Within r²SCAN, a (010)-oriented surface of titanium diphosphide (TiP2) (Cmc21) is found to have a surface energy of 1.00 J/m².